* O-covered 4H-SiC(11-20) (bare starting surface, 22.4 O nm⁻²), 1.07 nm² surface cell: r²SCAN+rVV10 (remark: a lower structure may exist; a rebuilt layer, which a real surface needn't reach; this method missed its lab check on level shifts) shift of the vacuum level from the unmodified surface (against the potential deep in the slab) 1.47 eV
* F-covered AlN(10-10) at a coverage of 8.6 F atoms/nm², starting from the clean surface, 0.93 nm² surface cell: HSE06//r²SCAN+rVV10 (remark: a rebuilt layer, which a real surface needn't reach) shift of the vacuum level from the unmodified surface (against the potential deep in the slab) 3.41 eV
* initially clean rutile GeO<sub>2</sub>(110) with 0.9 O atoms per nm² each replaced by 2 Br atoms, 1.07 nm² surface cell: rev-vdW-DF2//r²SCAN+rVV10 (remark: sensitive to the slab's thickness) shift of the vacuum level from the unmodified surface (against the potential deep in the slab) -0.11 eV
* GaN(0001), with three F for every four top Ga atoms, after adsorbing 7.6 HF per nm², 1.05 nm² cell: r²SCAN+rVV10 (remark: a rebuilt layer, which a real surface needn't reach; the polar slab has an unscreened field) shift of the vacuum level from the unmodified surface (against the potential deep in the slab) -0.33 eV
* initially bare rutile SnO2(110), after replacing 1.6 O per nm² by 2 Br each, 1.29 nm² cell: HSE06//r²SCAN+rVV10 (remark: sensitive to the slab's thickness) shift of the vacuum level from the unmodified surface (against the potential deep in the slab) 0.09 eV
* Ge(111) whose top Ge atoms each carry one Cl, after 21.7 O per nm² have adsorbed, 1.25 nm² surface cell: r²SCAN+rVV10 (remark: a rebuilt layer, which a real surface needn't reach; this method missed its lab check on level shifts) shift of the vacuum level from the unmodified surface (against the potential deep in the slab) -0.38 eV
* initially bare Si(111), with adatoms and rest atoms (2×2), after adsorbing 19.5 F per nm², 1.53 nm² cell: HSE06//r²SCAN+rVV10 (remark: a rebuilt layer, which a real surface needn't reach; r2SCAN+rVV10 missed its lab check on level shifts) shift of the vacuum level from the unmodified surface (against the potential deep in the slab) 1.42 eV
* bixbyite-type Y<sub>2</sub>O<sub>3</sub>(111) prefluorinated with 3.1 F/nm² in bridge sites, after uptake of 0.5 HF/nm², 1.94 nm² surface cell: RPBE//r²SCAN+rVV10 shift of the vacuum level from the unmodified surface (against the potential deep in the slab) -0.28 eV
* initially bare In0.5Ga0.5As(110), after adsorbing 2.7 Cl per nm², 1.46 nm² cell: rev-vdW-DF2//r²SCAN+rVV10 (remark: a rebuilt layer, which a real surface needn't reach; r2SCAN+rVV10 missed its lab check on level shifts; the alloy is an ordered stand-in) shift of the vacuum level from the unmodified surface (against the potential deep in the slab) 0.94 eV
* initially bare amorphous Al2O3, after replacing 5.4 O per nm² by S, 1.11 nm² cell: RPBE//r²SCAN+rVV10 (remark: a rebuilt layer, which a real surface needn't reach; one patch of a glass that a learned potential made) shift of the vacuum level from the unmodified surface (against the potential deep in the slab) 1.20 eV
* Si<sub>0.5</sub>Ge<sub>0.5</sub>(100)-(2×1), with one H on each dimer atom, after adsorbing 3.3 HF per nm², 1.23 nm² surface cell: RPBE//r²SCAN+rVV10 (remark: a rebuilt layer, which a real surface needn't reach; one random arrangement of the alloy; r2SCAN+rVV10 missed its lab check on level shifts) shift of the vacuum level from the unmodified surface (against the potential deep in the slab) 0.47 eV